La segregated at the Σ5 (310)[001] symmetric tilt grain boundary in bcc Mo, solute concentration at the boundary of 1 atom/0.78 nm²; r2SCAN (remark: this method missed its lab check); min E_seg vs. substitutional solute in bulk Mo (E_seg < 0: segregation favored) -1.72 eV
amorphous In-Ga-Zn oxide (In:Ga:Zn = 4:1:1), O atom (of those within 4 Å) whose 1s level changes most at an O vacancy holding one H (charge -1; with two electrons trapped on metals); LAK ΔSCF on r²SCAN geometries (remark: not checked against measurements; a learned potential made the glass; without the cell's charged background, about 0.2 eV higher per unit of positive charge; most sites may ionize in a larger cell; some sites aren't minima in HSE06; some sites include a lasting rearrangement of the glass; most sites are probably less stable than at charge +1); O 1s core-level shift (CLS) averaged over 23 sites and referenced to the mean O binding energy in the defect-free film -0.36 eV; O 1s core-level binding energy shift relative to the O average in the defect-free film (minimum over 23 sites) -0.99 eV; shift in O 1s core-electron binding energy (ΔCEBE) from the O average of the film without defects, maximum of 23 sites 1.03 eV; relative O 1s binding energy (O mean in the defect-free film set to zero), mean across the 3 sites with 2 In + 1 Zn coordination -0.83 eV; ΔE_B(O 1s) relative to the O average in the defect-free film (mean of the 6 sites coordinated to 3 In) -0.75 eV; relative O 1s binding energy (O mean in the defect-free film set to zero), mean across the 5 sites with 3 In + 1 Ga coordination -0.06 eV
α-cristobalite SiO2(101) surface with a single-silanol density of 4.9 nm⁻², reaction O-Cu(acac)* + HCOOH → O-Cu(O2CH)* + Hacac (co-reactant's ligand exchange; following O-H* + Cu(acac)2 → O-Cu(acac)* + Hacac; the grafted Cu is bonded to one O of the surface), 1.63 nm² surface cell; RPBE//r²SCAN+rVV10 (remark: r2SCAN+rVV10 missed its lab check on barriers; a higher saddle may lie on the way); forward reaction barrier from the adsorbed state 1.25 eV; E_TS − E(separated reactants) 1.03 eV; E_a,rev (from adsorbed products) 0.09 eV; ΔE‡_overall, largest rise from any state to a subsequent one, desorption step included 1.25 eV
β-Si3N4(0001) with 6.0 NH2 and 6.0 NH per nm², band of the N-H stretch of hydrogen-bonded NH2 bonded to Hf and Si (the lower in wavenumber of 2 such; one mode per cell) at the reacting site after the step N-HfCl(NH2)2* + NH3 → N-Hf(NH2)3* + HCl (earlier: HfCl4 binds at N-H and loses Cl as HCl, then NH3 replaces the grafted group's Cl with NH2, releasing HCl (twice)), 1.5 nm² cell; rev-vdW-DF2 (remark: not checked against measurements; the product may have lower forms); infrared intensity I_⊥ (per cell, field perpendicular to the surface plane) 17 km/mol
TiN(001)/amorphous ZrO2/TiN(001) with an excess of 5.2 O atoms nm⁻², added O atom (bonded to 5 Ti at 2.10 to 2.22 Å; 2.3 Å into the electrode from the electrode's outer plane) at interstitial O (2.3 Å into the electrode from the electrode's outer plane) in a stack; r2SCAN (remark: one small model of the interface; includes a wider rearrangement of the stack; atoms move off their sites); Bader charge on O in the ground state -1.41 e
gas-phase dissociative electron attachment e⁻ + MnCp(CO)(PH3) → Mn(CO)(PH3) + Cp⁻; ωB97M-V//ωB97X-D3(BJ) (remark: not checked against measurements; a ground state's spin is unsure); 0 K thermochemical threshold energy 2.07 eV
Ni3Si [Pm-3m, no. 221], L1_2 structure, uniaxial tension along [100], all other stress components relaxed; r2SCAN (remark: run without spin, though a magnetic state lies lower at the highest stress; past the first instability in r2SCAN); stored elastic energy at 5% elongation 19.0 meV/atom; stored elastic energy at 7.5% elongation 42.7 meV/atom; stored elastic energy at 10% elongation 75.1 meV/atom; stored elastic energy at 12.5% elongation 115.7 meV/atom; stored elastic energy at 15% elongation 162.8 meV/atom; stored elastic energy at 17.5% elongation 215.5 meV/atom
Ir(111)-(2×2)-O (θ = 1/4, fcc sites), C atom (bonded to 3 H and B; one of 3 alike) of intact adsorbed BMe3, adsorbed at an areal density of 0.98/nm²; PBEsol ΔSCF on r²SCAN+rVV10 geometries (remark: its lab check passed, but had no case like this); C 1s binding energy (referenced to the Fermi level, calibrated to one measured line) 281.95 eV